Computed values

hexagonal lanthanum oxide, substitutional F on the O site neighboring substitutional Ge on the La site (FO–GeLa), charge -1, spin 1/2, on the O site with 4 La at a mean 2.39 Å, about C1 symmetry, nucleus: La with 7 O at 2.34 to 3.10 Å, 3.72 Å from the atom with the most spin by HSE (remark: this charge is never the stable one; the isotropic part lacks core polarization) => ¹³⁹La isotropic hyperfine coupling constant 9.76 MHz, ¹³⁹La dipolar hyperfine term A<sub>dip</sub> (A∥ = A<sub>iso</sub> + 2A_dip) 3.12 MHz